Simulation summary

formula; functional; remark; result
non-crystalline Ge₁₅Te₂₀Se₆₅ (at.%); r²SCAN; a learned potential made the glass; DC dielectric constant 13.453
non-crystalline Ta₂O₅–Al₂O₃ (65 mol% Ta₂O₅, 35 mol% Al₂O₃); r²SCAN+rVV10; a learned potential made the glass; "high-frequency dielectric constant ε∞ 3.79; relative permittivity εr (static) 15.6"
non-crystalline Hf₀.₇₁Al₀.₂₉O₁.₁₃N₀.₄₈; r²SCAN+rVV10; a learned potential made the glass; "average BEC of Al 2.95 e; average BEC of Hf 4.81 e; average BEC of N -3.02 e; average BEC of O -2.49 e"
non-crystalline Ge₁₁Sb₁₂Se₇₇ (at.%); r²SCAN with HSE06's shift; a learned potential made the glass; refractive index at 1550 nm 2.774